1. dissociation of adsorbed SiH2I2 into adsorbed SiH2I and I on the Ni-covered, Si-terminated NiSi2(111) surface (15.6 Ni nm⁻²), 1.15 nm² of surface per periodic cell: r2SCAN+rVV10//rev-vdW-DF2 (remark: the same calculation in rev-vdW-DF2 missed its lab check on clean surfaces' barriers) Ea of the reverse step, with the products adsorbed apart as the reference 0.83 eV, energy of the activated complex relative to the reactant in the gas phase -3.06 eV
2. WSi2 (I4/mmm), Ga at an interstitial site: optB86b-vdW on r2SCAN geometries (remark: not checked against measurements; may not be converged with the cell's size; a lower, disordered structure isn't counted; it pushes an atom of Si off its site) Ga defect formation energy (reference: elemental bulk Ga) 6.14 eV
3. OH-covered a-HfO2 with 6.7 OH nm⁻², reaction O-H* + TaCl5 → O-TaCl4* + HCl (first ligand exchange), cell cross-section 1.19 nm² parallel to the surface: RPBE//r2SCAN+rVV10 (remark: not checked against measurements; one patch of a glass that a learned potential made) E(separated products) − E(separated reactants) -0.79 eV, energy of reaction from isolated reactants to isolated products, at the best site identified -0.75 eV, energy of the adsorbed products relative to the separated reactants, before desorption -0.58 eV, energy needed to release the adsorbed product into the gas phase -0.21 eV
4. breaking of the Si-O bond in a cluster model of SiO2, Si(OSiH3)3-OSiH3, by H3PO4 with H3O⁺ participation in the aqueous phase, extra explicit H2O: 3, etchant: 1 mol/L, preassociated, mechanism: associative: LC-ωPBE-D3(BJ)/SMD//B3LYP-D4 (remark: this method missed its lab check) Gibbs free energy of the reactant complex relative to the separated reactants at 25 °C 36.2 kJ/mol, G(TS1) − ΣG(isolated reactants) at 25 °C (Si–O bond formation and 2 H transfers) 66.7 kJ/mol, ΔG(INT) vs. separated reactants (adduct, 25 °C) 60.5 kJ/mol, ΔG of TS2 vs. separated reactants (Si–O cleavage, 25 °C) 75.9 kJ/mol, ΔG(separated reactants → product complex) at 25 °C 33.6 kJ/mol
5. the reaction Co(iPr-dad)2(g) + Si2Cl6(g) + H2(g) → CoSi2(s) + 6 C2H4(g) + 4 HCN(g) + 6 HCl(g), iPr-dad: 1,4-diisopropyl-1,4-diazabutadiene: RPBE//rev-vdW-DF2 (remark: this method missed its lab check, putting depositions too far uphill) electronic energy of reaction 10.49 eV, Gibbs free energy of reaction at 200 °C and 1 bar partial pressure of each gas -0.55 eV, Gibbs free energy of reaction at 300 °C and 1 bar partial pressure of each gas -2.58 eV, Gibbs free energy of reaction at 400 °C and 1 bar partial pressure of each gas -4.59 eV
6. Si (Fd-3m), interstitial Zr at the Lomer edge dislocation, Burgers vector 1/2⟨110⟩, line along ⟨110⟩, glide plane (001), core structure: 5/7 ring, one defect per 15.4 Å of line: r²SCAN (remark: this method missed its lab check; may be much too strong, as the cell's other dislocations add to the shear; the crystal between the cell's cores is strongly sheared) defect–dislocation binding energy at EF = EV + 0.21 eV, positive for attraction 1.70 eV, defect–dislocation binding energy at EF = EV + 0.54 eV, positive for attraction 2.03 eV
7. CH3CH(CH3)O ligand dissociation Ti(CH3CH(CH3)O)4* → Ti(CH3CH(CH3)O)3* + CH3CH(CH3)O* on the Si-terminated (111) surface of C54 TiSi2 at an Cl precoverage of 7.7 nm⁻², 1.82 nm² of surface per periodic cell: RPBE//rev-vdW-DF2 (remark: the surface itself rearranges; the layer rearranges into a higher form than its reference, and a lower one may exist; may include a further rebuilding of the surface; it binds differently on the clean surface) transition-state energy relative to that on the clean surface, both referenced to the gas phase 2.22 eV
8. Pmc21 MgZnO2 doped with 2.6×10^21 cm^-3 Al on Mg sites (12.5% substitution), ordered alloy supercell, periodic charge-neutral doping, pristine r2SCAN lattice constants, SOC not included: LAK on r2SCAN geometries (remark: not checked against measurements) Fermi level position above the conduction band edge of the undoped host in the rigid-band approximation (RBA) at the same electron count 1.553 eV, g(EF) of the undoped host in the rigid-band model at equal electron concentration 3.4e+21 per eV per cm³